Computed values

DFT-PBEsol predicts that CdZn4O5 (Immm) (on the lattice of MgZn4O5) has a computed band gap of 0.59 eV.
DFT-HSE06 predicts that Ca<sub>2</sub>MgSi<sub>2</sub>Se<sub>7</sub> (P-42<sub>1</sub>m, tetragonal) has a computed band gap of 3.25 eV.
DFT-HSE06 gives TlPbI<sub>3</sub> (Pnma, orthorhombic) a computed band gap of 3.01 eV. In the lab, TlPbI3 (perovskite-like) shows a band gap of 2.3 eV.
DFT-HSE06 predicts that VAu3 (Pm-3m) (on the lattice of VPt3) has a computed band gap of 0.00 eV.